When a slab model of the monoclinic Hf<sub>0.5</sub>Zr<sub>0.5</sub>O<sub>2</sub> (110) surface (P21/c, free-standing, 6 cation layers) (plane-by-plane Hf/Zr ordering, uncovered surfaces) is calculated with HSE06 on r2SCAN+rVV10 geometries (remark: not checked against measurements; the k-mesh can miss a band edge), the EA (bulk band edge, mean of both faces) is 1.37 eV.